DFT results

Ca2SiO3Cl2 [I4/m] by HSE -> calculated least direct gap 6.84 eV, calculated band gap with spin-orbit coupling 6.69 eV
NaYbP2S6 [P-1] by r²SCAN -> site moments (Yb) 0.68 μB